Formula	System	Functional	Remark	Core-level Pd 3d5/2 binding energy (from the Fermi level, calibrated to one measured line) [eV]	Core-level Pd 3d5/2 binding-energy shift (relative to the substrate's own line) [eV]
uncovered (111) face of palladium	surface Pd atom (bonded to 9 Pd, and to Ga of the adsorbate; level with the adsorbate-free surface's top heavy atom; one of 3 alike) beside reacted GaEt3 (split into C2H5Ga (on Pd) and 2 × C2H5 (on Pd)), surface coverage 0.95 nm⁻²	RPBE ΔSCF on r²SCAN+rVV10 geometries	its lab check passed, but had no case like this; other products may be lower	335.37	0.28